Calculated properties

Calculations on ZnCrO(PO4) (C2/c) with r²SCAN+U and HSE06 yield a high-frequency relative permittivity of 3.39, a refractive index n of 1.84, a refractive index anisotropy (Δn) of 0.145, a sub-bandgap reflectance of 0.088, an optical polarizability of 9.53 Å³ per formula unit and a max. polar LO freq. of 1153 cm^-1. Experiment gives SiO2 (P6222) a refractive index of 1.54 (high (β) quartz, at 589 nm, average over directions, high-temperature form) and a size of the birefringence of 0.007 (high quartz, at 589 nm). Experiment gives SiO2 (phase not stated) an electronic permittivity of 2.37. Calculations on beta-quartz SiO$_{2}$ with hybrid DFT (HSE06) yield a high-frequency relative permittivity of 2.24, a refractive index n of 1.50, a refractive index anisotropy (Δn) of 0.006, a sub-bandgap reflectance of 0.039 and an optical polarizability of 2.85 Å³ per formula unit.